1. triclinic Hf2CN in P-1, No. 2, point defect Cl_C, 1/8 substitution: MACE-MPA-0 (machine-learned potential) energy of substitution 2.39 eV
2. triclinic In2PO5 in P-1, No. 2, point defect F_O (site 3 of 5), 1/20 substitution: SevenNet-l3i5 (machine-learned potential) energy of substitution 0.01 eV
3. WC-type niobium nitride in P-6m2, No. 187, point defect Ta_Nb, 1/18 substitution: DFT (r2SCAN) energy of substitution -0.02 eV
4. tetragonal calcium manganese silicide CaMnSi in P4/nmm, No. 129, point defect Ge_Si, 1/8 substitution: DFT (r2SCAN) (remark: doubtful: it includes the strain energy of another functional's geometry) energy of substitution -0.01 eV
5. trigonal Ge2Sc2Te5 in P-3m1, No. 164, point defect Sn_Sc, 1/8 substitution: rev-vdW-DF2 energy of substitution 2.46 eV
6. tetragonal gadolinium palladium phosphide GdPd2P2 in I4/mmm, No. 139, point defect Pt_Pd, 1/10 substitution: DFT (PBE) energy of substitution 0.23 eV
7. monoclinic tin silicide SnSi5 in P2/m, No. 10, point defect Sb_Sn, 1/4 substitution: MACE-MPA-0 (machine-learned potential) energy of substitution 0.07 eV
8. cubic copper(I) oxide in Pn-3m, No. 224, point defect Mn_Cu, 1/16 substitution: DFT (r2SCAN) (remark: doubtful: it includes the strain energy of another functional's geometry) energy of substitution -0.41 eV
9. trigonal Ti3CN2 in P-3m1, No. 164, point defect Cl_N, 1/8 substitution: MACE-MPA-0 (machine-learned potential) energy of substitution 3.71 eV
10. Mo6IrPt in Pm-3, Ag substituting for Pt, 1 in 4: DFT (PBE) energy of substitution 1.98 eV
11. Cd5Hg2SeTe6 in Imm2, Bi substituting for Te (site 1 of 3), 1 in 12: DFT (PBE) energy of substitution 1.65 eV
12. hexagonal niobium tungsten oxide NbWO4 in P-6m2, No. 187, point defect Sb_W, +1.5% (0001) epitaxial strain, dopant fraction 1/4: DFT (r2SCAN) (remark: doubtful: it includes the strain energy of another functional's geometry) energy of substitution 5.97 eV